First-principles data

Formula & Method & Remark & Jump rate per path along the easiest diffusion direction at 25 °C [s⁻¹] & Jump rate per path along the easiest diffusion direction at 100 °C [s⁻¹] & Jump rate per path along the easiest diffusion direction at 250 °C [s⁻¹] & Jump rate per path along the easiest diffusion direction at 400 °C [s⁻¹] \\
\hline
W₁ on 1.5% biaxially strained (tensile) graphene & transition-state theory on r2SCAN+rVV10 & this method missed its lab check on barriers; functionals disagree on its spin; the prefactor is assumed, and may be tenfold off; only a scale, as the barrier is under 3 kT & 3.9e+12 & 5.4e+12 & 8.4e+12 & 1.1e+13 \\